DFT results

When a Zn atom (bonded to 4 O at 1.90 to 2.14 Å) in amorphous 3:1:1 indium-gallium-zinc oxide (melt-quench model no. 4, without defects) is calculated with r2SCAN with semicore states (remark: such values missed their lab check; a learned potential made the glass), the quadrupole coupling C_Q of ⁶⁷Zn is 26.5 MHz. We ran r2SCAN+rVV10 on SiF4 adsorbed on the hydroxylated anatase TiO2 (001) surface (4.7 terminal OH nm⁻²) (molecular adsorption, coverage 0.78 nm⁻²) (remark: distant slab atoms move, so it may depend on the cell's size; the real surface's reconstruction is left out) and found that its shortest bond from adsorbate F to surface Ti is 2.11 Å, its shortest bond from adsorbate Si to surface O is 1.66 Å and its largest change in Si-F bond length on adsorption is 0.184 Å. We ran harmonic transition-state theory on RPBE//rev-vdW-DF2 on the reaction Cu(iPr-amd)* → Cu(CH3CH(CH2)NC(CH3)NCH(CH3)CH3)* + H* on Al-terminated θ-CuAl2(001) precovered with 3.8 CH3 per nm² (1.83 nm² cell, iPr-amd: N,N'-diisopropylacetamidinate) (remark: the surface itself rearranges; the layer rearranges into a lower form than its reference; the search may have missed a lower arrangement of the layer; may be too fast, as any rise to the separated fragments isn't counted) and found that its log10 of the forward rate constant in s⁻¹ (200 °C) is -4.6, its log10 of the forward rate constant in s⁻¹ (300 °C) is -1.7 and its log10 of the forward rate constant in s⁻¹ (400 °C) is 0.4. We ran DFT (PBEsol) on a 2-atom iridium nucleus on the clean RuO2(110) surface (most stable three-dimensional or standing geometry) (remark: includes a change of the slab's own moment; the slab's magnetism may be an artefact) and found that its shortest Ir-Ir distance within the cluster is 2.19 Å, its shortest distance to a surface O atom is 1.96 Å, its net Bader charge on the cluster is 0.49 e, its net Hirshfeld spin moment on the cluster is 1.2 μB and its adhesion energy against the free cluster frozen in this shape (positive if bound) is 3.96 eV. We ran r2SCAN+rVV10 on antipolar orthorhombic (Pbca) Hf0.5Zr0.5O2 with La on 6.25% of the cation sites and compensating vacancies on 1.56% of the O sites (clamped to the polar phase's (111) plane at +2% biaxial strain, in its own lowest orientation, one quasi-random Hf15Zr15La2O63 cell) and found that its mean Bader charge of La is 2.15 e, its mean Bader charge of Hf is 2.73 e, its mean Bader charge of Zr is 2.68 e and its mean Bader charge of O is -1.36 e. We ran PBEsol on HSE06 geometries on a N antisite on the Al site in AlN (charge -3, spin 1/2, about C1 symmetry, nucleus: Al with 4 N at 1.79 to 1.89 Å, 1.79 Å from the atom with the most spin) and found that its quadrupole coupling eQVzz/h of ²⁷Al is 7.72 MHz and its net spin on the atom (in its Voronoi cell) is 0.029 electrons. When the gas-phase silylation TiF4 + SiH4 → Ti(SiH3)F3 + HF is calculated with transition-state theory with Eckart tunneling on PBE0-D3(BJ)//ωB97X-D3(BJ) (remark: not checked against measurements), the log10 of the rate constant in cm³ molecule⁻¹ s⁻¹ (100 °C, high-pressure limit) is -39.4, the log10 of the rate constant in cm³ molecule⁻¹ s⁻¹ (200 °C, high-pressure limit) is -33.6, the log10 of the rate constant in cm³ molecule⁻¹ s⁻¹ (300 °C, high-pressure limit) is -29.8 and the log10 of the rate constant in cm³ molecule⁻¹ s⁻¹ (400 °C, high-pressure limit) is -27.1. When gallium-doped Hf0.5Zr0.5O2 in the polar Pca2_1 phase, Ga on 6.25% of cation sites with compensating V_O on 1.56% of O sites (polar-phase (001) in-plane lattice, ε_∥ = 0%, this phase in its lowest-energy epitaxial orientation, single quasirandom Hf15Zr15Ga2O63 supercell) is calculated with HSE06 on r2SCAN+rVV10 geometries (remark: not checked against measurements), the energy relative to the polar Pca21 film is 0.0 meV per formula unit. We ran LDA on r2SCAN+rVV10 geometries on a free-standing Hf0.5Zr0.5O2 slab (parent phase: polar orthorhombic Pca21, orientation: (001), cation layers: 4) (each surface takes up 2 H2O per 26 Å² cell, polar direction c, Hf and Zr ordered in alternate layers, face polarities refer to the film as cut) (remark: not checked against measurements) and found that its energy of the crystal that it was cut from relative to the bulk monoclinic (P21/c) phase is 43.9 meV per cation. When Ni2ScSi2 [I4/mmm, No. 139] (DFT-r2SCAN optimised crystal structure) is calculated with HSE06 + Boltzmann transport with a constant mean free path (remark: the same calculation in r2SCAN missed its lab check), the apparent carrier density from the size of the mean Hall coefficient at 295 K is 9.19 ×10²² cm⁻³ and the Hall mobility at 295 K per nm of mean free path is 0.744 cm²/(V s). When the gas-phase reaction SnMe3(NEt2) → SnMe3(NHEt) + C2H4 is calculated with ωB97M-V//PBE0-D3(BJ) (remark: not checked against measurements), the reaction enthalpy at 298 K is 77.0 kJ/mol, the Gibbs energy of reaction at 298 K and 1 bar is 25 kJ/mol, the Gibbs energy of reaction at 500 K and 1 bar is -11 kJ/mol and the Gibbs energy of reaction at 700 K and 1 bar is -47 kJ/mol. When a 5-layer stack of WS2 in AbA CaC AcA BaB AbA stacking (stacking notation starts at the bottom, capitals mark anions) is calculated with r2SCAN+rVV10, the spacing between the facing atomic planes of layers 1 and 2 (from the bottom) is 3.128 Å, the spacing between the facing atomic planes of layers 2 and 3 (from the bottom) is 3.126 Å, the spacing between the facing atomic planes of layers 3 and 4 (from the bottom) is 3.118 Å and the spacing between the facing atomic planes of layers 4 and 5 (from the bottom) is 3.135 Å. When adsorbed SiBr4 on the silicon-terminated (210) surface of HfSi (indexed with b < c < a) is calculated with rev-vdW-DF2 (remark: this method missed its lab check on binding energies), the harmonic free energy of adsorption at 10 Pa (200 °C) is 0.35 eV, the harmonic free energy of adsorption at 10 Pa (300 °C) is 0.60 eV and the harmonic free energy of adsorption at 10 Pa (400 °C) is 0.84 eV. We ran CCSD(T)//ωB97X-D3(BJ) on the unimolecular decomposition of ZnCl2(PH3)(g) to ZnCl(PH3)(g) and Cl(g) (remark: not checked against measurements) and found that its bond dissociation energy at 0 K is 4.60 eV. When the gas-phase dissociative electron attachment e⁻ + Mg(OEt)2 → Mg(OEt)⁻ + OEt is calculated with PBE0-D3(BJ)//ωB97X-D3(BJ) (remark: not checked against measurements; a structure keeps a stray imaginary mode), the thermochemical threshold energy at 0 K is 2.53 eV. When a free pair of neutral boron and rhodium atoms (lowest electronic state found, relative to the separated-atom limit) is calculated with scalar-relativistic LDA (remark: not checked against measurements), the interaction energy (0.9 Å apart) is 46.57 eV, the interaction energy (1 Å apart) is 23.30 eV, the interaction energy (1.1 Å apart) is 9.861 eV, the interaction energy (1.2 Å apart) is 2.024 eV, the interaction energy (1.3 Å apart) is -2.548 eV and the interaction energy (1.4 Å apart) is -5.150 eV. When a free pair of neutral nitrogen and phosphorus atoms (lowest state found, impact parameter b = 0, vs. E_cm) is calculated with scalar-relativistic r2SCAN (remark: not checked against measurements), the distance of closest approach (at 1000 eV) is 0.3116 Å and the distance of closest approach (at 3000 eV) is 0.1813 Å. We ran HSE06-D3(BJ)//r2SCAN+rVV10 on the reaction SiH2(g) + CH3* → CH2(SiH3)* (insertion in a surface bond) at a surface Si atom on 4H-SiC (0001) surface with the remaining sites H-covered (H on an adjacent Si, 0.98 nm² surface cell) (remark: not checked against measurements; a structure isn't fully relaxed) and found that its adsorption energy before reaction (negative if bound) is -0.43 eV and its reaction energy (from the separated reactants to the product) is -2.56 eV. We ran PBEsol on r2SCAN geometries on F solute atom at an Te lattice site, coherent TB on (111), in CdTe [F-43m, No. 216] (rotation twin, q = +1) (remark: not checked against measurements) and found that its segregation energy (on the site nearest the fault plane, negative if bound, from the side of the polar fault on which the guest's energy is lower) is -0.019 eV. When tetragonal SnO2 (P42/mnm) with 2.08% of the O atoms replaced by Br (1.1×10²¹ cm⁻³) (periodic array of neutral dopants, at the undoped r2SCAN lattice, site symmetry m, no spin-orbit coupling) is calculated with LAK on r2SCAN geometries (remark: the same calculation in HSE06 missed its lab check; another form is close in energy, and other methods may prefer it), the optical effective mass along c (undoped host with as many electrons in rigid bands) is 0.358 m_e and the optical effective mass perpendicular to c (undoped host with as many electrons in rigid bands) is 0.439 m_e. We ran HISS on an O vacancy with added N near the interface of amorphous SiO2 on amorphous InGaZnO4 (0.8 Å into the amorphous InGaZnO4 from interface 1) (remark: one site in one model; not checked against measurements) and found that its binding energy (positive if bound) relative to a free N atom (charge +1 before and after) is 4.15 eV and its binding energy (positive if bound) relative to a free N atom (charge 0 before and after) is 5.31 eV. We ran PBE0-D3(BJ) on r2SCAN+rVV10 geometries on the reaction Si-N + H2O → Si-OH + H-N of one molecule with one Si-N bond in a-SiN:H with 20 at.% H (Si44N62H26 model) (for one 1.74 Å bond chosen for a low-energy transition state, attacked Si bonded to 4 N, leaving N bonded to 1 H and 2 Si at 115° and 124° to that bond) (remark: barely checked against measurements; the glass is a bond-switching model; probably about 0.2 eV too low, to judge by coupled cluster on molecules; the attacked bond doesn't fully break) and found that its transition-state energy (relative to the free gas and the empty glass) is 0.11 eV. We ran ωB97M-V//r2SCAN+rVV10 on Zr(NEtMe)4 adsorbed on Si(100)-(2×1), with one OH and one H on each dimer, and every OH on the same side of the row (molecular adsorption, coverage 0.42 nm⁻²) (remark: not checked against measurements; at best metastable, as a reacted form is lower in r2SCAN+rVV10) and found that its adsorption energy (negative if bound) is -1.10 eV. When the Σ11 (110) twist grain boundary in fcc Al is calculated with DFT (PBEsol) (remark: not checked against measurements; the cut leaves faces that lie above the crystal's plain ones), the work of separation is 1.87 J/m². When CaHg2 [P6/mmm, No. 191] is calculated with RPBE + Boltzmann transport with electron-phonon scattering (remark: the same calculation in r2SCAN missed its lab check), the phonon-limited resistivity at 295 K (along a) is 38.6 μΩ cm, the phonon-limited resistivity at 295 K (along c) is 25.2 μΩ cm, the phonon-limited resistivity at 295 K (from the conductivity's mean over directions) is 32.8 μΩ cm and the electron mean free path at 295 K, as ρλ over the phonon-limited resistivity is 4.96 nm. We ran DFT (r2SCAN) on an O-vacancy defect near the Hf0.5Zr0.5O2(100) (orthorhombic)/SiO2 (amorphous) interface (3.0 Å from interface 1 in a-SiO2, coordinated by 2 Si) (remark: one site in one model; a metastable level in HSE06; the same calculation in HSE06 missed its lab check) and found that its transition level above valence band of orthorhombic Hf0.5Zr0.5O2 (+2/+1) is 1.89 eV and its transition level above valence band of orthorhombic Hf0.5Zr0.5O2 (+1/0) is 1.22 eV. When interstitial O in a non-crystalline In-Ga-Zn mixed oxide (In:Ga:Zn = 3:1:2 by moles of metal) (local structure when q = 0: peroxide unit, one O bound to Ga/In at 1.89/2.25 Å, the other to In/In at 2.29/2.31 Å) is calculated with HSE06 (relaxed in HSE06) (remark: a learned potential made the glass; not checked against measurements, and a related check on crystals missed; one site in one model; a lower form of another sort isn't counted), the transition level below conduction band (0/-1) is -0.17 eV, the transition level below conduction band (-1/-2) is 1.71 eV, the transition level above valence band (0/-1) is 2.39 eV and the transition level above valence band (-1/-2) is 0.51 eV. We ran B2GP-PLYP-D3(BJ)//ωB97X-D3(BJ) on electron-impact cracking of AuCl(PF3) gas to Au(PF3)⁺ + Cl + 2e⁻ (remark: not checked against measurements) and found that its thermochemical threshold energy at 0 K is 11.75 eV. When RuO4 adsorbed on a full inhibitor layer of butanoic acid (bound by nPrCOOH → C4H7O2* + ½ H2; 6.1 per nm²), less one molecule per cell, on bare (111) face of copper (simulation cell cross-section 1.48 nm²) is calculated with r2SCAN+rVV10 (remark: not checked against measurements; it binds more strongly between the inhibitors; the adsorbed precursor is ionized, so this holds only at about one per cell), the molecular adsorption energy (negative if bound) is -1.01 eV. When gaseous cod⁺ (doublet, cation of: 1,5-cyclooctadiene) is calculated with ωB97X-D3(BJ), the zero-point energy is 4.901 eV. We ran r2SCAN+rVV10//rev-vdW-DF2 on the bond-breaking step CHC* → C2* + H* on oxygen-precovered ruthenium (0001), 3.9 O nm⁻² (cell cross-section 1.02 nm^2) (remark: not checked against measurements) and found that its reaction energy (each species adsorbed separately) is 0.71 eV. We ran r2SCAN with HSE06 band edges on a H dopant on an O site in OZn (growth conditions chosen to minimise the dopant's formation energy, chemical potentials of -0.71 eV (H) and -3.28 eV (O) referenced to the elements) (remark: not checked against measurements) and found that its formation energy with Fermi level at valence band top (charge +1) is -0.89 eV and its formation energy with Fermi level in mid gap is 0.39 eV.